HSE06 with spin-orbit coupling where it matters, at 300 K predicts that ZnBeGe2N4 (space group I-4, #82) has a valence-band DOS effective mass md* from HSE06 of 1.89 m0. HSE06 with spin-orbit coupling where it matters, at 300 K gives Sr(N3)2 (space group Fddd, #70) a valence-band DOS effective mass md* from HSE06 of 17.63 m0. HSE06 with spin-orbit coupling where it matters, at 300 K gives tolovkite (IrSbS) (space group P213, #198) a valence-band DOS effective mass md* from HSE06 of 1.44 m0. HSE06 with spin-orbit coupling where it matters, at 300 K gives GaAl4Sb5 (space group Imm2, #44) a valence-band DOS effective mass md* from HSE06 of 0.53 m0. HSE06 with spin-orbit coupling where it matters, at 300 K predicts that In4As3P (space group Pmm2) has a valence-band DOS effective mass md* from HSE06 of 0.49 m0. HSE06 with spin-orbit coupling where it matters, at 300 K gives SrSn3Se4 (space group R-3m) (carriers: holes) a valence-band DOS effective mass md* from HSE06 of 0.16 m0. HSE06 with spin-orbit coupling where it matters, at 300 K gives TlCuZrSe3 (space group Cmcm, #63) a valence-band DOS effective mass md* from HSE06 of 1.05 m0. HSE06 with spin-orbit coupling where it matters, at 300 K predicts that CdAu2GeTe2Se2 (space group C2, #5) has a valence-band DOS effective mass md* from HSE06 of 0.98 m0. HSE06 with spin-orbit coupling where it matters, at 300 K gives Zn8Te7S (space group F-43m, #216) a valence-band DOS effective mass md* from HSE06 of 0.74 m0. HSE06 with spin-orbit coupling where it matters, at 300 K predicts that CuBS2 (space group I-42d) has a valence-band DOS effective mass md* from HSE06 of 0.89 m0. HSE06 with spin-orbit coupling where it matters, at 300 K gives Zn2GeSiP4 (space group I-4, #82) a valence-band DOS effective mass md* from HSE06 of 0.58 m0. HSE06 with spin-orbit coupling where it matters, at 300 K gives DyCuOSe (space group P4/nmm, #129) (remark: without spin-orbit coupling) a valence-band DOS effective mass md* from HSE06 of 2.21 m0. HSE06 with spin-orbit coupling where it matters, at 300 K predicts that B3 BeTe has a valence-band DOS effective mass md* from HSE06 of 0.64 m0. HSE06 with spin-orbit coupling where it matters, at 300 K predicts that CuCdAlTe3 (space group Cm, #8) has a valence-band DOS effective mass md* from HSE06 of 0.46 m0. HSE06 with spin-orbit coupling where it matters, at 300 K predicts that Tl2CdSnTe4 (space group I-42m, #121) has a valence-band DOS effective mass md* from HSE06 of 0.50 m0. HSE06 with spin-orbit coupling where it matters, at 300 K predicts that beta-ZnP2 (space group P21/c, #14) has a valence-band DOS effective mass md* from HSE06 of 1.20 m0. HSE06 with spin-orbit coupling where it matters, at 300 K predicts that Ag2CdSiTe4 (space group I-42m, #121) has a valence-band DOS effective mass md* from HSE06 of 0.36 m0. HSE06 with spin-orbit coupling where it matters, at 300 K predicts that Mg4Te3S (space group I-42m, #121) has a valence-band DOS effective mass md* from HSE06 of 2.07 m0. HSE06 with spin-orbit coupling where it matters, at 300 K gives CdAsP (space group I212121, #24) a valence-band DOS effective mass md* from HSE06 of 0.86 m0. HSE06 with spin-orbit coupling where it matters, at 300 K gives AgZn2InTe4 (space group I-42m, #121) a valence-band DOS effective mass md* from HSE06 of 0.39 m0. HSE06 with spin-orbit coupling where it matters, at 300 K predicts that ZnHfN2 (space group P3m1, #156) has a valence-band DOS effective mass md* from HSE06 of 0.62 m0. HSE06 with spin-orbit coupling where it matters, at 300 K predicts that Mg2Sn2As3P (space group C2) has a valence-band DOS effective mass md* from HSE06 of 0.49 m0. HSE06 with spin-orbit coupling where it matters, at 300 K gives sulvanite-type Cu3NbS4 a valence-band DOS effective mass md* from HSE06 of 1.25 m0. HSE06 with spin-orbit coupling where it matters, at 300 K gives InGaBr4 (space group P2/c) a valence-band DOS effective mass md* from HSE06 of 2.04 m0. HSE06 with spin-orbit coupling where it matters, at 300 K gives PtGeS (space group Pca21) a valence-band DOS effective mass md* from HSE06 of 0.94 m0. HSE06 with spin-orbit coupling where it matters, at 300 K predicts that Sc3InS6 (space group R3) has a valence-band DOS effective mass md* from HSE06 of 0.82 m0. HSE06 with spin-orbit coupling where it matters, at 300 K predicts that BiCuOSe (space group P4/nmm) has a valence-band DOS effective mass md* from HSE06 of 2.75 m0. HSE06 with spin-orbit coupling where it matters, at 300 K gives Cu2ZnSnTe3Se (space group Cm, #8) a valence-band DOS effective mass md* from HSE06 of 0.37 m0. HSE06 with spin-orbit coupling where it matters, at 300 K gives Ca(N3)2 (space group Fddd, #70) a valence-band DOS effective mass md* from HSE06 of 7.75 m0. HSE06 with spin-orbit coupling where it matters, at 300 K predicts that calcite-type LuBO3 (carriers: holes) has a valence-band DOS effective mass md* from HSE06 of 3.93 m0. HSE06 with spin-orbit coupling where it matters, at 300 K predicts that RuAsTe (space group P21/c) has a valence-band DOS effective mass md* from HSE06 of 0.73 m0. HSE06 with spin-orbit coupling where it matters, at 300 K gives wurtzite GaAs a valence-band DOS effective mass md* from HSE06 of 0.33 m0.